First-principles data

Cu4Hf3O8 (R-3m) by the study of doping limits (r2SCAN, against HSE06's band edges) -> p-type Fermi level limit above Ev 1.07 eV, n-type pinning energy below the CBM 2.44 eV
In₇YO₁₂ (R-3) by the study of doping limits (r2SCAN, against HSE06's band edges) -> p-type Fermi level limit above Ev 0.97 eV, n-type pinning energy below the CBM -1.57 eV
LaB3N4 (P-62c) by the study of doping limits (r2SCAN, against HSE06's band edges) -> p-type Fermi level limit above Ev 0.88 eV, n-type pinning energy below the CBM -0.08 eV, max(n-type doping limit below CBM, p-type doping limit above VBM) 0.88 eV
WBS3 (R3m) by the study of doping limits (r2SCAN+rVV10, against HSE06's band edges) -> p-type Fermi level limit above Ev -1.64 eV, n-type pinning energy below the CBM -0.66 eV
Pt₂SeS (P-4) by the study of doping limits (r2SCAN, against HSE06's band edges) -> p-type Fermi level limit above Ev -0.42 eV, n-type pinning energy below the CBM -0.27 eV
SnRbP (P6₃mc) by the study of doping limits (r2SCAN, against HSE06's band edges) -> p-type Fermi level limit above Ev -0.79 eV, n-type pinning energy below the CBM 0.05 eV
Sc(SH)S (R3m) by the study of doping limits (r2SCAN+rVV10, against HSE06's band edges) -> p-type Fermi level limit above Ev 0.56 eV, n-type pinning energy below the CBM 1.30 eV, lesser of the p-type doping limit above EV and the n-type doping limit below EC 0.56 eV
Sr2Ca3PbS6 (C2/m) by the study of doping limits (r2SCAN+rVV10, against HSE06's band edges) -> p-type Fermi level limit above Ev 0.07 eV, n-type pinning energy below the CBM 0.83 eV
Mg₂K₂AsP (Pmma) by the study of doping limits (r2SCAN, against HSE06's band edges) -> p-type Fermi level limit above Ev -0.36 eV, n-type pinning energy below the CBM -0.16 eV, max(n-type doping limit below CBM, p-type doping limit above VBM) -0.16 eV
pyrochlore Ta₂Cd₂O₇ by the study of doping limits (r2SCAN, against HSE06's band edges) -> p-type Fermi level limit above Ev 1.60 eV, n-type pinning energy below the CBM -0.13 eV
TlBa2IrNb2O9 (R-3m) by the study of doping limits (r2SCAN, against HSE06's band edges) -> p-type Fermi level limit above Ev 0.96 eV, n-type pinning energy below the CBM 1.83 eV
Ga₃Mg₃LiTe₈ (Pc) by the study of doping limits (r2SCAN, against HSE06's band edges) -> p-type Fermi level limit above Ev 0.78 eV, n-type pinning energy below the CBM 0.90 eV, lesser of the p-type doping limit above EV and the n-type doping limit below EC 0.78 eV
Al3TeSeS (P1) by the study of doping limits (r2SCAN+rVV10, against HSE06's band edges) -> p-type Fermi level limit above Ev -0.32 eV
RuTeS (P2₁3) by the study of doping limits (r2SCAN+rVV10, against HSE06's band edges) -> p-type Fermi level limit above Ev -0.32 eV, n-type pinning energy below the CBM -1.17 eV
Zn3GaAl5Se10S2 (C2) by the study of doping limits (r2SCAN+rVV10, against HSE06's band edges) -> p-type Fermi level limit above Ev 1.29 eV, n-type pinning energy below the CBM 1.13 eV, lesser of the p-type doping limit above EV and the n-type doping limit below EC 1.13 eV
NbTe₂I₂ (C2/m) by the study of doping limits (r2SCAN+rVV10, against HSE06's band edges) -> p-type Fermi level limit above Ev -0.32 eV, n-type pinning energy below the CBM -0.13 eV
SnPdK₂S₄ (I4/mcm) by the study of doping limits (r2SCAN+rVV10, against HSE06's band edges) -> p-type Fermi level limit above Ev -0.11 eV, n-type pinning energy below the CBM 0.49 eV, max(n-type doping limit below CBM, p-type doping limit above VBM) 0.49 eV
LiInSiO4 (Pnma) by the study of doping limits (r2SCAN, against HSE06's band edges) -> p-type Fermi level limit above Ev 1.81 eV, n-type pinning energy below the CBM 0.22 eV
Sb₂Se₃ (C2/m) by the study of doping limits (r2SCAN+rVV10, against HSE06's band edges) -> p-type Fermi level limit above Ev -0.19 eV, n-type pinning energy below the CBM 0.07 eV
SnSiSe4 (I-4) by the study of doping limits (r2SCAN, against HSE06's band edges) -> p-type Fermi level limit above Ev 0.11 eV, n-type pinning energy below the CBM 0.15 eV, max(n-type doping limit below CBM, p-type doping limit above VBM) 0.15 eV
Hf7Ni8Sn4Sb4 (I-4m2) by the study of doping limits (r2SCAN+rVV10, against HSE06's band edges) -> p-type Fermi level limit above Ev 0.69 eV, n-type pinning energy below the CBM -0.50 eV
2H-SiC (P6₃mc) by the study of doping limits (r2SCAN, against HSE06's band edges) -> p-type Fermi level limit above Ev -0.79 eV, n-type pinning energy below the CBM -1.14 eV, max(n-type doping limit below CBM, p-type doping limit above VBM) -0.79 eV
InZn₂LiTe₄ (I-42m) by the study of doping limits (r2SCAN+rVV10, against HSE06's band edges) -> p-type Fermi level limit above Ev 0.54 eV, n-type pinning energy below the CBM 0.83 eV, lesser of the p-type doping limit above EV and the n-type doping limit below EC 0.54 eV
chalcopyrite BeCN2 (I-42d) by the study of doping limits (r2SCAN, against HSE06's band edges) -> p-type Fermi level limit above Ev 0.19 eV, n-type pinning energy below the CBM 1.88 eV
GeO₂ (I-43m) by the study of doping limits (r2SCAN, against HSE06's band edges) -> p-type Fermi level limit above Ev 1.09 eV
CdSe (P3₁21) by the study of doping limits (r2SCAN+rVV10, against HSE06's band edges) -> p-type Fermi level limit above Ev 0.12 eV
Y₃DyS₆ (P2₁/m) by the study of doping limits (r2SCAN+rVV10, against HSE06's band edges) -> p-type Fermi level limit above Ev 0.04 eV, n-type pinning energy below the CBM -1.29 eV
Mg₆GeO₈ (Fm-3m) by the study of doping limits (r2SCAN, against HSE06's band edges) -> p-type Fermi level limit above Ev 2.12 eV, n-type pinning energy below the CBM 1.33 eV
Ir₂In₂Sr₃Ba₃O₁₂ (R32) by the study of doping limits (r2SCAN, against HSE06's band edges) -> p-type Fermi level limit above Ev -1.54 eV, n-type pinning energy below the CBM 1.72 eV
In₂Sc₃Cu₅O₁₀ (C2/m) by the study of doping limits (r2SCAN, against HSE06's band edges) -> p-type Fermi level limit above Ev -0.35 eV, n-type pinning energy below the CBM 1.52 eV
PbTi(BO3)2 (R-3) by the study of doping limits (r2SCAN, against HSE06's band edges) -> p-type Fermi level limit above Ev 0.96 eV
MgZnGa4Te8 (P-4) by the study of doping limits (r2SCAN, against HSE06's band edges) -> p-type Fermi level limit above Ev 0.68 eV, n-type pinning energy below the CBM 0.56 eV, lesser of the p-type doping limit above EV and the n-type doping limit below EC 0.56 eV